DFT results

According to PW91, InScO3 (space group C2/m) has a formation energy of -2.54 eV/atom. According to DFT (PBEsol), Hg2ZnTe3 (space group Imm2) (remark: doubtful: it includes the strain energy of another functional's geometry) has a formation energy of -0.20 eV/atom. According to PET-OMat-S (machine-learned potential), Ti3Ni (space group Pm-3m) has a formation energy of -0.09 eV/atom. According to DFT (PBE), Hf2ZrTiTe8 (space group P2/m) (remark: doubtful: it includes the strain energy of another functional's geometry) has a formation energy of -0.78 eV/atom. According to DFT (LDA), Hf6CoNi3Si6 (space group Cm) (remark: doubtful: it includes the strain energy of another functional's geometry) has a formation energy of -0.94 eV/atom. At the PBE+D3(BJ) level, Ga4As3P (space group P-43m) shows a formation energy of -0.32 eV/atom. At the DFT (PBE) level, CsZnBAsPO8 (space group P1) (remark: doubtful: it includes the strain energy of another functional's geometry) shows a formation energy of -1.86 eV/atom. At the PET-OMat-S (machine-learned potential) level, SrEuSi4 (space group I-4m2) shows a formation energy of -0.44 eV/atom. According to DFT (PBEsol), Ba2PbZn3O6 (space group C2) has a formation energy of -1.90 eV/atom. At the DFT (r2SCAN) level, LiBiO3 (space group R-3) shows a formation energy of -1.29 eV/atom. According to PET-MAD-S 1.6 (machine-learned potential), ordered Rb0.25K0.75Bi2 (space group P-4m2) has a formation energy of -0.36 eV/atom. According to DFT (r2SCAN), Ru2Rh3Co3 (space group P3m1) (remark: doubtful: it includes the strain energy of another functional's geometry) has a formation energy of 0.07 eV/atom.